Compound	Case	Theory	Remark	Ground-state q_Bader(N) [e]	Final-state partial charge on N from Bader analysis, including the charge of the core hole [e]
bare β-Si3N4(0001)	surface N atom (bonded to 3 Si, and to Hf of the adsorbate; level with the adsorbate-free surface's top heavy atom) beside reacted HfCp(NMe2)3 (split into C11H22HfN3 (on N and Si) and H (on N)), coverage 0.67 per nm²	r2SCAN on r2SCAN+rVV10 geometries	the surface is metastable, as it has a lower form; other products may be lower	-2.25	-1.72